Computed values

## α-quartz SiO2, N_O-Mg_Si, charge -1, spin 1, about C1 symmetry, nucleus: Mg with 3 O at 1.84 to 1.86 Å and 1 N at 2.12 Å, part of the defect, 2.12 Å from the atom with the most spin
PBEsol on HSE06 geometries results
²⁵Mg NQCC: 20.0 MHz
site spin magnetisation (Voronoi-cell integration): 0.002 electrons

## MgO, V_O-V_Mg, charge +1, spin 1/2, about C4v symmetry, nucleus: Mg with 6 O at 2.06 to 2.15 Å, 2.15 Å from the atom with the most spin, mean of 4 alike
DFT-HSE06 results
²⁵Mg NQCC: 3.35 MHz
EFG asymmetry parameter η: 0.25
site spin magnetisation (Voronoi-cell integration): -0.005 electrons
l = 0 projected spin population in the atom's PAW sphere: -0.001 electrons
Np↑ − Np↓ in the atom's PAW sphere: -0.001 electrons
d-projected spin magnetization within the atom's PAW sphere: -0.001 electrons

## bixbyite In2O3, V_O-Mg_In, charge +2, spin 1/2, on the In site with 6 O at a mean 2.19 Å, about C1 symmetry, nucleus: Mg with 5 O at 1.99 to 2.10 Å, part of the defect, 2.03 Å from the atom with the most spin
PBEsol on HSE06 geometries results
²⁵Mg NQCC: 11.7 MHz
site spin magnetisation (Voronoi-cell integration): -0.006 electrons

## monoclinic HfO2, H_i-Mg_Hf, charge 0, spin 1/2, about C1 symmetry, nucleus: Mg with 6 O at 2.04 to 2.31 Å and 1 H at 2.09 Å, part of the defect, 2.56 Å from the atom with the most spin
r2SCAN on HSE06 geometries results
remark: this charge is never the stable one
²⁵Mg NQCC: -4.77 MHz
site spin magnetisation (Voronoi-cell integration): 0.001 electrons

## beta-Ga2O3 (C2/m, No. 12), point defect Mg_Ga, charge +1, spin 1, on the Ga site with 6 O at a mean 2.00 Å, about C1 symmetry, nucleus: Mg with 6 O at 1.99 to 2.15 Å, part of the defect, 2.15 Å from the atom with the most spin
DD-PBE0 on HSE06 geometries results
²⁵Mg NQCC: 5.78 MHz
site spin magnetisation (Voronoi-cell integration): -0.006 electrons

## anatase (TiO2), point defect Mg_Ti, charge -1, spin 1/2, about C2v symmetry, nucleus: Mg with 6 O at 2.01 to 2.18 Å, part of the defect, 2.18 Å from the atom with the most spin
DD-PBE0 on HSE06 geometries results
remark: this charge is never the stable one
²⁵Mg NQCC: 4.72 MHz
site spin magnetisation (Voronoi-cell integration): -0.002 electrons

## 4H-SiC (P63mc, No. 186), V_C-Mg_Si, 4H polytype, charge +1, spin 1/2, on the hexagonal site of Si and the quasi-cubic site of C, about C1 symmetry, nucleus: Mg with 3 C at 2.08 to 2.21 Å, part of the defect, 2.21 Å from the atom with the most spin
DFT-HSE06 results
²⁵Mg NQCC: -18.7 MHz
EFG asymmetry parameter η: 0.41
site spin magnetisation (Voronoi-cell integration): 0.055 electrons
l = 0 projected spin population in the atom's PAW sphere: -0.003 electrons
Np↑ − Np↓ in the atom's PAW sphere: 0.017 electrons
d-projected spin magnetization within the atom's PAW sphere: 0.006 electrons

## InGaZnO4 (P2/m), Mg on Zn's site next to interstitial F, Ga and Zn ordered in rows, charge 0, spin 1/2, about C1 symmetry, nucleus: Mg with 1 F at 1.88 Å and 5 O at 1.96 to 2.18 Å, part of the defect, 2.18 Å from the atom with the most spin
r2SCAN on HSE06 geometries results
remark: a lower, rearranged state exists
²⁵Mg NQCC: -10.8 MHz
site spin magnetisation (Voronoi-cell integration): 0.002 electrons

## α-Al2O3, point defect Mg_Al, charge +1, spin 1, about C1 symmetry, nucleus: Mg with 6 O at 1.94 to 2.36 Å, part of the defect, 2.36 Å from the atom with the most spin
DD-PBE0 on HSE06 geometries results
²⁵Mg NQCC: 11.7 MHz
site spin magnetisation (Voronoi-cell integration): 0.006 electrons

## HfZrO4 (Pc), Mg on Hf's site, polar orthorhombic phase, Hf and Zr in alternate (001) planes, charge -1, spin 1/2, about C1 symmetry, nucleus: Mg with 6 O at 2.10 to 2.21 Å, part of the defect, 2.11 Å from the atom with the most spin
r2SCAN on HSE06 geometries results
²⁵Mg NQCC: 4.88 MHz
site spin magnetisation (Voronoi-cell integration): -0.005 electrons

## tetragonal SrTiO3, point defect Mg_Ti, charge -1, spin 1/2, about C1 symmetry, nucleus: Mg with 6 O at 2.02 to 2.10 Å, part of the defect, 2.1 Å from the atom with the most spin
PBEsol on HSE06 geometries results
remark: this charge is never the stable one; some of the distortion may be the host's own
²⁵Mg NQCC: 2.20 MHz
site spin magnetisation (Voronoi-cell integration): 0.002 electrons

## diamond (C), point defect Mg_C, charge +1, spin 3/2, about Td symmetry, nucleus: Mg with 12 C at 1.87 to 2.56 Å, part of the defect, 1.87 Å from the atom with the most spin
PBEsol on HSE06 geometries results
²⁵Mg NQCC: 0.00 MHz
site spin magnetisation (Voronoi-cell integration): 0.183 electrons